aqueous-phase hydrolysis of the Si-O linkage by water in the Si(OSiH3)(OH)2-OSiH3 cluster representing SiO2, associative mechanism, in pure water, 4 extra water molecules treated explicitly | ωB97M-V/SMD//B3LYP-D4 (remark: this method missed its lab check) | electronic energy of the third intermediate (an adduct) with respect to the isolated reactants -1.9 kJ mol⁻¹ | electronic energy of TS4 (Si–O bond cleavage) relative to the separated reactants 4.7 kJ mol⁻¹ | E_elec(PC) rel. to isolated reactants -37.5 kJ mol⁻¹